Simulation summary

formula & system & functional & remark & segregation energy from the same defect in bulk NiSi2 (negative if bound) [eV] \\
\hline
diffusion of the Si vacancy along the coincidence interface of Si-terminated NiSi2(111) with O-terminated α-quartz SiO2(0001) & matched at 7:4 surface cells, rotated by 19.1°, SiO2 strained by 2.4% and 2.4% & RPBE & the same calculation in r2SCAN missed its lab check; an idealized interface & -0.14 \\
diffusion of the pair of substitutional Cu and a vacancy on Si sites along the Σ11 (113)[1-10] symmetric tilt grain boundary in fluorite NiSi2 & - & DFT (r2SCAN) & not checked against measurements & 0.40 \\